Computed values

## monoclinic AlVO3 in C2/m, monoclinic
r2SCAN meta-GGA results
remark: doubtful: the cell and its end members may not have kept one structure
alloy formation enthalpy from the C2/m parent compounds Al2O3 and V2O3: -28.68 meV per atom

## Hf2AlC MAX phase(10-10) surface, 11.2 Å thick film
r2SCAN meta-GGA results
surface energy: 2.58 J/m^2

## Hf3Rh2In3 in P-62m
r2SCAN meta-GGA results
unit-cell parameter a: 7.438 angstrom
unit-cell edge length c: 3.267 angstrom

## tetragonal RhCo8 in I4/mmm, tetragonal, neutral rhodium on the cobalt site (next to 11 Co and 1 Rh), 27-atom supercell, Rh-rich conditions
GAM results
remark: doubtful: it includes the strain energy of another functional's geometry
E_f: 0.48 eV

## FePt6Cu in Fm-3m
DFT-LDA results
remark: not the ground state
density of electronic states g(E) within roughly 0.4 eV on either side of the Fermi level: 0.987 states/eV per atom
DOS spin polarization near EF: -15.99 %
largest single-site spin moment (m_max): 3.015 Bohr magnetons

## cubic Nb3Mo in Fm-3m, cubic, manganese-for-molybdenum substitution, 1-in-8 replacement
AM05 results
remark: doubtful: it includes the strain energy of another functional's geometry
energy of substitution: 0.29 eV

## monoclinic Mg8In3(110) surface in C2/m, monoclinic, 8.1 Å thick film
MACE-MPA-0 (machine-learned potential) results
surface energy: 0.66 J/m^2

## Mg2PdSn2 in I41/amd
PET-OMAD-S (machine-learned potential) results
frequency of the lowest Γ-point optical mode (negative values denote imaginary frequencies): 52.58 cm⁻¹

## rhombohedral CoOsF6 in R-3, rhombohedral, chromium-for-cobalt substitution, 1-in-4 replacement
r2SCAN+rVV10 results
total magnetic moment per cell: 19 Bohr magnetons
largest single-site spin moment (m_max): 2.700 Bohr magnetons

## orthorhombic HfZr2AlN in Cmcm, orthorhombic
r2SCAN meta-GGA results
volume: 17.2 Å3/atom

## Chevrel-phase Mo3Se4, tellurium-for-selenium substitution (3-fold site), x_Te = 6.25%
HISS results
theoretical maximum gap around the Fermi energy: 1.570 eV
theoretical HOMO-LUMO gap: 0.112 eV
experiment: undoped Mo3Se4 (Chevrel phase, R-3): band gap = 0 eV (a metal, no gap)

## tetragonal Mg4Pd3In in P4/mmm, tetragonal, thallium-for-indium substitution, x_Tl = 25%
SOGGA11 results
density of electronic states g(E) within roughly 0.4 eV on either side of the Fermi level: 0.341 states/eV per atom

## sigma-Ni2P2O7
r2SCAN+rVV10 results
remark: not the ground state
theoretical maximum gap around the Fermi energy: 2.745 eV
theoretical HOMO-LUMO gap: 2.745 eV

## YPd2Au8, (100)-oriented film, about 7 Å thick, orientation given in the ordered crystal's axes, with silver in place of the outermost gold
HISS results
theoretical band gap: 0.00 eV

## RaPo in Fm-3m, (001) surface, 14.6 Å film
r2SCAN+SOC results
remark: doubtful: it includes the strain energy of another functional's geometry
surface energy: 0.25 J/m^2

## tetragonal V5Ga3(100) surface in I-4m2, tetragonal, 3.6 Å thick film
HSE06 hybrid DFT results
remark: doubtful: it includes the strain energy of another functional's geometry
surface energy: 2.28 J/m^2

## D024 ZrPt3(0001) surface, 20.8 Å thick film
r2SCAN+D3(BJ)+SOC results
remark: doubtful: it includes the strain energy of another functional's geometry
surface energy: 2.52 J/m^2

## monoclinic CsAgTeS3 in P21/c, monoclinic, selenium-for-sulfur substitution (site 3 of 3), 1-in-12 replacement
HSE06 hybrid DFT results
remark: doubtful: it includes the strain energy of another functional's geometry
energy of substitution: -0.03 eV

## hexagonal CaAs(10-10) surface in P-62m, hexagonal, 18.0 Å thick film
r2SCAN meta-GGA results
electron work function: 3.15 eV

## HfWO4 in I41md, (100) surface, 10.2 Å film
r2SCAN+rVV10 results
electron work function: 3.85 eV

## hexagonal Nb4CuGaC2 in P-6m2, hexagonal
HSE06 hybrid DFT results
density of electronic states g(E) within roughly 0.2 eV on either side of the Fermi level: 0.325 states/eV per atom

## AgHS in Aem2, sheet, 4 layers
rev-vdW-DF2 results
EA: 3.53 eV

## cubic Ti3SnH in Pm-3m, cubic, neutral vacancy on the hydrogen sublattice, 35-atom cell, chemical potentials of the pure elements
r2SCAN meta-GGA results
E_f: 1.02 eV

## tetragonal ScZrSi in P4/nmm, tetragonal, neutral vacancy on the zirconium sublattice, 24-atom cell, chemical potentials of the pure elements
PET-OMAD-S (machine-learned potential) results
E_f: 1.58 eV

## Mg3LaY2Ir3 in Amm2, (010) surface, 6.3 Å film
HSE06 hybrid DFT results
remark: doubtful: it includes the strain energy of another functional's geometry
surface energy: 1.31 J/m^2

## Cs2PdH4 in P42/mnm, (100) surface, 6.1 Å film
BEEF-vdW results
E_vac − E_VBM: 4.22 eV

## cubic CoGaSn in F-43m, cubic, lead-for-gallium substitution, 1-in-8 replacement
DFT-LDA results
density of electronic states g(E) within roughly 0.4 eV on either side of the Fermi level: 0.731 states/eV per atom

## Cr2MnZnF8 in C2/m
r2SCAN meta-GGA results
remark: not the ground state; doubtful
directional harmonic mean hole mass ⟨1/mh*⟩⁻¹: 6.630 mₑ

## tetragonal AgCu4(101) surface in P4/mmm, tetragonal, 10.6 Å thick film
HSE06 hybrid DFT results
remark: doubtful: it includes the strain energy of another functional's geometry
surface energy: 1.24 J/m^2

## rhombohedral K8Na3Tl13 in R-3m, rhombohedral, strontium-for-potassium substitution (12-fold site), 1-in-8 replacement
rMS-RPBEl results
remark: doubtful: it includes the strain energy of another functional's geometry
energy of substitution: -0.44 eV

## trigonal CsYSnCl6(11-20) surface in P312, trigonal, 3.6 Å thick film
DFT-LDA results
theoretical band gap: 3.03 eV

## Ta3As in P1
mTASK results
density of electronic states g(E) within roughly 0.4 eV on either side of the Fermi level: 0.478 states/eV per atom